- TaMoC2 (space group P-6m2), (11-20) surface, 8.9 Å film: GGA-PBEsol work function 4.13 eV
- Al6P3SbAs2 (space group Pm): PET-MAD-S 1.6 (machine-learned potential) volume 22.7 Å³/atom
- Sn3Ge3Si2 (space group Fmm2): optB88-vdW density of states within about 0.4 eV of the Fermi level 0.056 states/eV per atom, energy of mixing from Ge3Si and Sn3Si in the P-4m2 structure 20.53 meV/atom
- N3 Nb2 Ta1 (010) surface (space group Amm2), 7.4 Å film: GGA-PBE work function 4.18 eV
- In2AlAs3 (space group I-4m2), (100) surface, 4.2 Å film: HSEsol computed band gap 2.23 eV
- Mo4S2Se5Te (space group P3m1), N substituting for S (site 1 of 2), 1 in 6: r2SCAN+D3(BJ) substitution energy 1.98 eV
- aluminium nitride, thin (001)-oriented layer, about 8 Å thick, with Ga for the outermost Al: r²SCAN computed smallest direct gap 3.279 eV
- Nb2AsP (space group Cm): GGA-PBE bulk modulus 174 GPa
- B2 TiZn (110) surface, 8.8 Å film: GGA-PBE (remark: doubtful: it includes the strain energy of another functional's geometry) surface energy 1.82 J/m2
- Br1 P1 V1 (space group P6_3mc), Se(Br) center, 1 in 8: LDA density of states within about 0.4 eV of the Fermi level 0.693 states/eV per atom, spin polarisation near the Fermi level 0.23 %, net spin moment of the cell 2.16 μB, largest spin moment on one atom 0.352 μB
- Pd1 Pt1 S2 Se2 (010) surface (space group P2_1/c), 8.3 Å film: GGA-PBE (remark: doubtful: it includes the strain energy of another functional's geometry) surface energy 0.39 J/m2
- Ge3 Pd1 Pt5 (space group Amm2): GGA-PBE density of states within about 0.4 eV of the Fermi level 0.245 states/eV per atom, energy of mixing from Pd2Ge and Pt2Ge in the P-62m structure 0.225 meV/atom
- KHgAs (space group P63/mmc), (11-20) surface, 9.0 Å film: GGA-PBEsol electron affinity 3.09 eV
- Hf1 N2 Ta1 (11-20) surface (space group P-6m2), 9.0 Å film: LDA work function 3.86 eV
- lithium metahafnate (010) surface (space group C2/c), 13.4 Å film: rSCAN computed band gap 3.64 eV
- Al2 As2 Ga1 In1 Sb2 (space group Pm): HSE computed band gap 0.81 eV
- cobalt distannide (101) surface (space group I4/mcm), 10.2 Å film: GGA-PBEsol mean distance to the nearest neighbour 2.599 Å, distance between the film's outermost nuclei 8.875 Å, shortest distance between two atoms 2.520 Å
- ordered Ge0.5Si2.5N4 (space group Pm), O(N) center (site 3 of 8), 1 in 16: PBE0@PBE computed widest gap near the Fermi level 2.458 eV, computed gap between filled and empty levels 2.076 eV, net spin moment of the cell 1 μB, largest spin moment on one atom 0.210 μB
- ordered GaSe0.875S0.125 (space group P3m1), Se(i)^{0} center, 48-atom cell, from the pure elements: PBE+D3(BJ) formation energy 1.63 eV
- Ni1 Pd1 Si2 (100) surface (space group Pmn2_1), 5.1 Å film: LDA work function 4.60 eV
- Hf2 K1 La1 O6 (100) surface (space group Imm2), 5.9 Å film: GGA-PBE ionization energy 5.26 eV
- ordered SnSe0.5Te0.5 (11-20) surface (space group R-3m), 8.7 Å film: HSE06@PBE computed smallest direct gap 1.142 eV
- Ni3 Pd2 (001) surface (space group Immm), 19.9 Å film: GGA-PBEsol surface energy 1.93 J/m2
- TaMoS2Te2 (space group P-6m2), neutral Cu interstitial, 24-atom cell: GGA-PBE density of states within about 0.4 eV of the Fermi level 0.568 states/eV per atom